First-principles data

| crystal | symmetry | method | remark | result |
|---|---|---|---|---|
| Sr3Al5P | Cmcm | r²SCAN | - | cell volume per atom 26.5 A^3/atom |
| BaZnSb2O5 | Pbcm | r²SCAN | - | density 4.84 g/cm³; energy above the convex hull of competing phases 80 meV/atom; cohesive energy 4.36 eV per atom |
| Y3Gd2CaNaO5Br2Cl4 | Cm | HSE | - | calculated E_g 1.34 eV |
| NiMoO3 | C2 | r2SCAN+U | - | density 6.20 g/cm³; energy above the convex hull of competing phases 103 meV/atom |
| Zn2Mn6Nb6GeSi3 | P-6 | r²SCAN | - | shear modulus G 93 GPa; Young's modulus of elasticity 230 GPa |
| MnCuZnP2 | P42/nmc | r2SCAN+rVV10 | - | density 4.89 g/cm³; energy above the convex hull of competing phases 116 meV/atom; cohesive energy 3.52 eV per atom; electronic DOS g(E_F) 0.28 per eV per atom |
| AlNbZr | P4/nmm | r²SCAN | - | magnetization M 0.00 μB per atom |
| RuScFeO5 | C2/m | r2SCAN+U | - | formation enthalpy -2.20 eV per atom |
| VTi3Ca3SrN8 | Pmm2 | r²SCAN | - | shear modulus G 45 GPa; Young's modulus of elasticity 122 GPa |
| NbCuLi2S4 | I-4 | r²SCAN | - | bulk elastic modulus 42 GPa |
| Be2W2C3 | P6_3/mmc | r²SCAN | - | shear modulus G 272.4 GPa; Young's modulus of elasticity 639 GPa |
| Ag3SbS4 (112) surface | I-42m | r2SCAN+rVV10 | - | surface formation energy 0.47 J/m2 |
| InMg2C | P6_3/mmc | r²SCAN | - | density 3.90 g/cm³; energy above the convex hull of competing phases 427 meV/atom; cohesive energy 3.03 eV per atom; electronic DOS g(E_F) 0.45 per eV per atom |
| MoGa2BaS6 | P1 | r²SCAN | the magnetic order is undecided | magnetization M 0.01 μB per atom |
| cubic SnCs2Br6 | - | G₀W₀@r2SCAN, before the exciton | - | calculated fundamental gap from G0W0 without electron–hole interaction 3.59 eV |
| Pd4Ni2Sc | Pmma | r²SCAN | the magnetic order is undecided | magnetization M 0.22 μB per atom |